{"compound": "Sc5SiSe3S", "space_group": "Cm, No. 8", "method": "AM05", "remark": "doubtful: it includes the strain energy of another functional's geometry", "energy of mixing from Sc5SiSe4 and Sc5SiS4 in the I4/m structure [meV/atom]": 6.128}